{"compound": "interstitial H at the Σ7 (321)[-111] symmetric tilt grain boundary in CsCl-type RuAl", "system": "one solute per 1.00 nm² of boundary area", "method": "RPBE", "remark": "not checked against measurements", "Rice-Wang ΔW_sep per solute, no solute migration to a better surface site after cleavage (< 0 embrittling) [eV]": -0.61}
{"compound": "gas-phase reaction V(NtBu)(OEt)3 → V(NtBu)(OEt)2 + OEt", "method": "CCSD(T)//PBE0-D3(BJ)", "remark": "not checked against measurements", "bond dissociation enthalpy at 298 K [kJ/mol]": 375.6}
{"compound": "silicon-rich hydrogenated amorphous silicon nitride (SiN:H) with 13% H (modelled as Si52N56H16)", "system": "reaction Si-N + NH3 → Si-NH2 + H-N of one molecule with one Si-N bond, at one 1.78 Å bond picked for a low transition state, with the attacked Si bonded to 3 N and 1 Si, and the leaving N to 3 Si at angles of 103° and 113° to the bond", "method": "transition-state theory on r2SCAN+rVV10", "remark": "not checked against measurements; the glass is a bond-switching model; may be several orders of magnitude too high; no tunnelling or back reaction", "intrinsic rate constant at 25 °C with the molecule in place at the bond (log10 of the value in s⁻¹)": -0.8, "reaction rate per bond at 25 °C in equilibrium with a gas reservoir at 1 bar (log10 of the value in s⁻¹)": -0.8}
{"compound": "amorphous InGaZnO4 of low density (5.24 g/cm³)", "system": "O atom (bonded to 1 In and 2 Ga; 2.90 Å from the defect) at an O vacancy holding two H (charge 0; as two H on metals; the missing O was bonded to 2 Ga and 2 Zn; nearest metals Ga at 1.8 Å, Zn at 2.1 Å, Ga at 2.7 Å, Zn at 2.7 Å and Zn at 3.6 Å)", "method": "HSE06 on r2SCAN geometries", "remark": "such values missed their lab check; a learned potential made the glass; includes a lasting rearrangement of the glass", "oxygen-17 quadrupolar coupling C_Q [MHz]": 4.67}
{"compound": "a single Cu adatom on Ru(0001) with Pd in a quarter of its top layer", "method": "transition-state theory on r2SCAN+rVV10", "remark": "not checked against measurements; the added element's arrangement is assumed", "k_hop per path along the easiest direction (T = 25 °C) [s⁻¹]": 1e+07, "k_hop per path along the easiest direction (T = 100 °C) [s⁻¹]": 1.2e+08, "k_hop per path along the easiest direction (T = 250 °C) [s⁻¹]": 1.9e+09, "k_hop per path along the easiest direction (T = 400 °C) [s⁻¹]": 9e+09}
{"compound": "amorphous oxide with a metal composition of In:Ga:Zn = 2:1:2", "system": "In atom (neighbours O at 2.01, 2.07, 2.08 and 2.09 Å; nearest metal Zn at 3.07 Å; 2.09 Å from the defect) at an O vacancy (charge +1; the missing O was bonded to 2 In and 1 Zn; nearest metals In at 2.0 Å, In at 2.1 Å, Zn at 2.3 Å, Zn at 2.9 Å and Ga at 3.6 Å)", "method": "HSE06 on r2SCAN geometries", "remark": "not checked against measurements; a learned potential made the glass; it may ionize in a larger cell; this method's Ga and In couplings were 30 to 70% too small in two measured radicals; the isotropic part lacks core polarization; this form is never the stable one in HSE06", "isotropic hyperfine constant A_iso of ¹¹⁵In [MHz]": 722, "¹¹⁵In HFCC (smallest-magnitude principal component) [MHz]": 691, "intermediate-magnitude principal value of the ¹¹⁵In hyperfine tensor [MHz]": 695, "largest-magnitude eigenvalue of the In-115 hyperfine matrix [MHz]": 780}
{"compound": "the gas-phase ligand exchange MoI4 + SiH2Cl2 → MoClI3 + SiH2ClI", "method": "ωB97X-D3(BJ)", "length of the newly formed Mo–Cl bond in the first product [Å]": 2.22, "Mo-Cl Mayer BO (bond formed, product 1)": 1.13, "Hirshfeld charge of Mo in the first product [e]": 0.41, "newly formed Si–I bond distance in product 2 [Å]": 2.41, "Mayer bond order (MBO) of the newly formed Si–I bond in the second product": 1.18, "Hirshfeld partial charge q(Si) in the second product [e]": 0.30}
{"compound": "amorphous oxide with a metal composition of In:Ga:Zn = 2:1:1", "system": "Ga atom (bonded to 6 O; 2.32 Å from the defect) at an O vacancy holding two H (charge +2; as one H on metal and a hydroxyl; the missing O was bonded to 4 In; nearest metals In at 2.0 Å, In at 2.3 Å, In at 2.4 Å, In at 2.7 Å and In at 3.6 Å)", "method": "r2SCAN", "remark": "not checked against measurements; a learned potential made the glass; without the cell's charged background, about 0.2 eV higher per unit of positive charge; with the core hole its sign may differ", "initial-state ΔBE(Ga 1s) vs. the Ga mean in the defect-free film [eV]": 0.19, "initial-state Ga 1s core-level binding energy shift relative to the same atom in the defect-free structure [eV]": 0.31}
{"compound": "O vacancy with added 2 H near the interface of HfO2 on Si(001)", "system": "0.3 Å into the amorphous HfO2 from interface 1, the upper (001) face of Si against HfO2", "method": "HSE06", "remark": "one site in one model; the passivant doesn't stay bonded at the defect; its depth differs with its charge; this method missed its lab check", "isotropic 29Si hyperfine splitting constant of the atom bearing the most spin density, in the +3 charge state [MHz]": -299.4}
{"compound": "otherwise H-covered Si(001)-2×1", "system": "band of the antisymmetric Si-H stretch of SiH3 bonded to Ge (4 modes per cell) at the reacting site after the step Si2H6(g) → SiH3* + SiH3* (at neighbouring atoms of two dimers in one row (bare Ge and bare Ge)), 2.4 nm² cell", "method": "PBEsol", "remark": "the product may have lower forms", "mean harmonic wavenumber weighted by IR intensity [cm-1]": 2146}
{"compound": "self-trapped-hole peroxide state (q = +2) in a-In-Ga-Zn-O with In:Ga:Zn = 1:3:6", "system": "within a few angstroms of a valence-band-edge oxygen atom, originally with one gallium neighbor at 1.87 Å and zinc neighbors at 1.94, 1.95 and 2.24 Å", "method": "DD-PBE0", "remark": "a learned potential made the glass; not checked against measurements, and a related check on crystals missed; one site in one model", "(2+/0) CTL below the CBM [eV]": 2.35, "(2+/0) CTL above the VBM [eV]": 1.60}
{"compound": "surface reaction SiH3Cl* → SiH3* + Cl* on the Si-terminated MnP-type RhSi(011) surface (axes b < a < c)", "method": "optB88-vdW//rev-vdW-DF2", "remark": "not checked against measurements", "Δ_rE for separately adsorbed species [eV]": -1.12}
{"compound": "B substituting for one Pt atom at a depth of 4.0 Å in Si-terminated PtSi(011)", "system": "indexed with b < a < c, B off-site after relaxation", "method": "rev-vdW-DF2", "remark": "this method missed its lab check on pure metals", "E_form(B_Pt) with respect to BH3(g) − 3/2 H2(g) and solid Pt [eV]": 1.41}
{"compound": "gaseous Ni(CO)3(SMe2)", "system": "name: tricarbonyl(dimethyl sulfide)nickel", "method": "PBE0-D3(BJ)//ωB97X-D3(BJ)", "remark": "not checked against measurements", "VDE (anion optimizes to a loose complex of fragments) [eV]": 1.51}
{"compound": "amorphous oxide with a metal composition of In:Ga:Zn = 1:1:4", "system": "Zn atom (bonded to 5 O; to 4 O without the defect; 2.30 Å from the defect) at interstitial H (charge +1; as a hydroxyl; nearest metals Zn at 2.3 Å, Zn at 2.5 Å, Zn at 2.5 Å, In at 2.6 Å and Ga at 2.7 Å)", "method": "HSE06 on r2SCAN geometries", "remark": "such values missed their lab check; a learned potential made the glass", "C_Q (e²qQ/h) of ⁶⁷Zn [MHz]": 14.2}
{"compound": "gaseous InH2(iPr)⁻", "system": "doublet, anion of: dihydrido(isopropyl)indium", "method": "ωB97X-D3(BJ)", "ZPE [eV]": 2.785}
{"compound": "polar orthorhombic (Pca21) ZrO2 with Sc on 6.25% of the cation sites and compensating vacancies on 1.56% of the O sites", "system": "(001) film at 0% biaxial strain, one quasi-random Zr30Sc2O63 cell, uniform polarization reversal through the tetragonal structure", "method": "r2SCAN", "remark": "the same calculation in r2SCAN+rVV10 missed its lab check; real films switch at far lower fields", "forward-switching intrinsic E_c, from the steepest gradient of the energy–polarization path [MV/cm]": 8.5, "intrinsic coercive field from the maximum slope of the switching path, backward [MV/cm]": 7.6}
{"compound": "gas-phase dissociative ionization e⁻ + HfCp(NH2) → HfCp + NH2⁺ + 2 e⁻", "method": "B2GP-PLYP-D3(BJ)//ωB97X-D3(BJ)", "remark": "not checked against measurements; spin-contaminated", "thermodynamic threshold energy at 0 K [eV]": 15.61}
{"compound": "elementary step Si2Cl6* → SiCl2SiCl3* + Cl* at the Ni/Si-terminated (111) surface of NiSi", "method": "harmonic transition-state theory on optB88-vdW//rev-vdW-DF2", "remark": "the same calculation in rev-vdW-DF2 missed its lab check on barriers", "log10 of the forward rate constant in s⁻¹ at 200 °C": 7.7, "log10 of the forward rate constant in s⁻¹ at 300 °C": 8.5, "log10 of the forward rate constant in s⁻¹ at 400 °C": 9.1, "log10 of the reverse rate constant in s⁻¹ at 300 °C, per site at unit coverages": -5.5, "log10 γ at 300 °C, γ = reaction probability per gas-surface collision": -2.7}
{"compound": "corundum-type Ga2O3", "system": "substitutional Mo impurity at the Ga site, 1×10²⁰ cm⁻³ of defects in the +3 charge state, neglecting phonon-carrier scattering", "method": "r2SCAN + T-matrix and Boltzmann transport", "remark": "this method missed its lab check on dopants that give free carriers; the change in the bonds probably reaches beyond the atoms calculated", "mean phonon-defect scattering rate τ⁻¹ at 1.5 THz from the mass perturbation V_M alone [ns⁻¹]": 0.038, "mean phonon-defect scattering rate τ⁻¹ at 2 THz from the mass perturbation V_M alone [ns⁻¹]": 0.14, "mean phonon-defect scattering rate τ⁻¹ at 3 THz from the mass perturbation V_M alone [ns⁻¹]": 1.4, "mean phonon-defect scattering rate τ⁻¹ at 4 THz from the mass perturbation V_M alone [ns⁻¹]": 9.5, "mean phonon-defect scattering rate τ⁻¹ at 6 THz from the mass perturbation V_M alone [ns⁻¹]": 9.3, "mean phonon-defect scattering rate τ⁻¹ at 8 THz from the mass perturbation V_M alone [ns⁻¹]": 11}
{"compound": "gaseous Ni(OH)(Me-amd)⁺", "system": "quartet, cation of: (N,N'-dimethylacetamidinato)(hydroxo)nickel", "method": "ωB97X-D3(BJ)", "remark": "a ground state's spin is unsure", "Ni-O internuclear distance [Å]": 1.707, "nickel–nitrogen distance (centre to ligand) [Å]": 2.022, "θ(N–Ni–N) [°]": 65, "N-Ni-O bond angle (min.) [°]": 143, "largest nitrogen–nickel–oxygen bond angle [°]": 147}
{"compound": "bare Ir(111)", "system": "reaction MoCl5 → MoCl4* + Cl*, 1.02 nm² cell", "method": "rev-vdW-DF2//r2SCAN+rVV10", "remark": "r2SCAN+rVV10 missed its lab check on barriers", "E_a from the adsorbed state [eV]": 0.18, "E_TS − E(separated reactants) [eV]": -3.30}
{"compound": "monolayer SnTe (SnS type)", "system": "ε_biaxial = -1%, homogeneous +P to −P switching, clamped cell", "method": "r2SCAN+rVV10", "remark": "not checked against measurements", "switching barrier E_b [meV per 4-atom cell]": 5.53}
{"compound": "gas-phase protolysis Si(CH3)3(N(CH3)2) + CH3OH → Si(CH3)3(OCH3) + HN(CH3)2", "method": "r2SCAN-D4//ωB97X-D3(BJ)", "enthalpy of reaction at 298 K [kJ/mol]": -52.9}